DFT results

CrMnO4 in Cmcm by LDA (remark: not the ground state) → calculated E$_{LUMO}$ − E$_{HOMO}$ 0.000 eV
RbMgH$_{2}$F in P4/mmm, neutral interstitial Mg (Mg$_\text{i}$), 40-atom cell by DD-r2SCANH → calculated E$_{LUMO}$ − E$_{HOMO}$ 2.970 eV
Na$_{2}$B$_{2}$Se$_{7}$ in P$\bar{1}$, neutral B vacancy (V$_\text{B}$), 44-atom cell by LDA → calculated E$_{LUMO}$ − E$_{HOMO}$ 0.159 eV
sodium bismuth titanium oxide NaBiTi$_{2}$O$_{6}$ in P4mm, neutral O vacancy (V$_\text{O}$) (4-fold site), 30-atom cell by HSE06 → calculated E$_{LUMO}$ − E$_{HOMO}$ 1.836 eV
Ba4SSe3 in R-3m, neutral Ba vacancy (next to 3 S and 3 Se), 32-atom cell by DD-PBE0 → calculated E$_{LUMO}$ − E$_{HOMO}$ 0.000 eV, total magnetic moment per cell 2 μ_B, largest on-site spin moment 0.357 μ_B
melilite-type Sr$_{2}$MgSi$_{2}$O$_{7}$, Au substitutional on Mg (Au$_\text{Mg}$), 1 in 4 by GW (G0W0@r2SCAN) → calculated E$_{LUMO}$ − E$_{HOMO}$ 2.857 eV
BaRhSbO$_{6}$ in P312, Pt substitutional on Rh (Pt$_\text{Rh}$), 1 in 6 by PBEsol → calculated E$_{LUMO}$ − E$_{HOMO}$ 0.000 eV
In7P3As3Sb in Imm2, Te substituting for P (site 2 of 3), 1 in 6 by HSE06 → calculated E$_{LUMO}$ − E$_{HOMO}$ 0.000 eV
Y$_{2}$OBr$_{2}$, neutral O vacancy (V$_\text{O}$) in a sheet, 20-atom cell by r2SCAN → calculated E$_{LUMO}$ − E$_{HOMO}$ 0.000 eV
SC16 GaAs in Pa-3 by SCAN+rVV10 → calculated E$_{LUMO}$ − E$_{HOMO}$ 0.000 eV
hafnium titanium telluride HfTi$_{2}$Te$_{6}$, neutral Hf vacancy (V$_\text{Hf}$) in a sheet, 36-atom cell by WC → calculated E$_{LUMO}$ − E$_{HOMO}$ 0.000 eV
W$_{2}$Se$_{3}$Te in P3m1, neutral W vacancy (V$_\text{W}$) (site 3 of 4), 36-atom cell by r2SCAN+rVV10 (remark: doubtful: the moment doesn't fit the electron count, so bands are partly filled on this k-mesh) → calculated E$_{LUMO}$ − E$_{HOMO}$ 0.000 eV
sodium cadmium arsenide NaCdAs in Pnma, Sn substitutional on As (Sn$_\text{As}$), 6.25% Sn by HSE06 → calculated E$_{LUMO}$ − E$_{HOMO}$ 0.000 eV
potassium uranium oxide K$_{2}$UO$_{4}$ in I4/mmm, neutral U vacancy (V$_\text{U}$), 35-atom cell by HSE06 → calculated E$_{LUMO}$ − E$_{HOMO}$ 0.043 eV, total magnetic moment per cell 6 μ_B, largest on-site spin moment 0.955 μ_B
monoclinic Ba$_{2}$BiTaO$_{6}$, Ru substitutional on Ta (Ru$_\text{Ta}$), 1 in 4 by vdW-DF-C09 → calculated E$_{LUMO}$ − E$_{HOMO}$ 0.633 eV
Sr2AlNbO6 in Fm-3m by HSE06 → calculated E$_{LUMO}$ − E$_{HOMO}$ 4.583 eV
eldfellite (NaFeS$_{2}$O$_{8}$), neutral Fe on the S site (Fe$_\text{S}$), 36-atom cell by PBEsol (remark: not the ground state) → calculated E$_{LUMO}$ − E$_{HOMO}$ 0.171 eV
Ag$_{2}$In$_{2}$Se$_{3}$Te in C2, Ga substitutional on In (Ga$_\text{In}$), 1 in 8 by vdW-DF2 → calculated E$_{LUMO}$ − E$_{HOMO}$ 0.092 eV
AgC$_{2}$N$_{3}$ in Pnma, Se substitutional on C (Se$_\text{C}$) (site 2 of 2), 1 in 16 by HSE06 → calculated E$_{LUMO}$ − E$_{HOMO}$ 2.163 eV
RaCdSbF in P4/nmm, neutral Cd on the Sb site (Cd$_\text{Sb}$), 32-atom cell by HSE06 → calculated E$_{LUMO}$ − E$_{HOMO}$ 0.000 eV
gallium aluminum antimonide Ga$_{5}$Al$_{2}$Sb$_{7}$ in Cm, Zn substitutional on Ga (Zn$_\text{Ga}$) (site 2 of 5), 1 in 15 by LDA → calculated E$_{LUMO}$ − E$_{HOMO}$ 0.000 eV
Sb$_{4}$Te$_{3}$ in R$\bar{3}$m, Se substitutional on Te (Se$_\text{Te}$) (site 1 of 3), 4.17% Se by LDA → calculated E$_{LUMO}$ − E$_{HOMO}$ 0.000 eV
LaZrNO2 in Pnma, neutral N interstitial, 40-atom cell by PBEsol → calculated E$_{LUMO}$ − E$_{HOMO}$ 0.524 eV
Hg3Zn5FeSe9 in Cm, close pair by HSE06 → calculated E$_{LUMO}$ − E$_{HOMO}$ 0.809 eV, total magnetic moment per cell 8 μ_B, largest on-site spin moment 3.591 μ_B
Ba2MgB2O6 in R-3m, Si substituting for B, 12.5% Si by HSE06@PBE → calculated E$_{LUMO}$ − E$_{HOMO}$ 2.306 eV, total magnetic moment per cell 1 μ_B, largest on-site spin moment 0.199 μ_B
magnesium cadmium zinc telluride MgCd$_{4}$ZnTe$_{6}$ in P3m1, Sb substitutional on Te (Sb$_\text{Te}$) (site 5 of 6), 16.7% Sb by PBEsol+D3 → calculated E$_{LUMO}$ − E$_{HOMO}$ 0.000 eV
scandium zinc nitride Sc$_{3}$ZnN in Imma by HSE06 → calculated E$_{LUMO}$ − E$_{HOMO}$ 0.000 eV
indium gallium arsenide In$_{3}$GaAs$_{4}$ in P$\bar{4}$m2, neutral interstitial As (As$_\text{i}$), 32-atom cell by HSE06 → calculated E$_{LUMO}$ − E$_{HOMO}$ 0.000 eV, largest on-site spin moment 0.196 μ_B
NiSb7Te6 in P1, middle pair by HSE06 → calculated E$_{LUMO}$ − E$_{HOMO}$ 0.000 eV
trigonal Ge$_{2}$Bi$_{2}$Te$_{5}$, neutral Li interstitial (Li$_\text{i}$), 36-atom cell by HSE06 → calculated E$_{LUMO}$ − E$_{HOMO}$ 0.000 eV
In5Ga2P4As3 in Cm, Sn substituting for In (site 5 of 5), 1 in 10 by PBEsol → calculated E$_{LUMO}$ − E$_{HOMO}$ 0.000 eV
InGa3S4 in R3m, neutral In vacancy, 32-atom cell by LDA (remark: doubtful: the moment doesn't fit the electron count, so bands are partly filled on this k-mesh) → calculated E$_{LUMO}$ − E$_{HOMO}$ 0.000 eV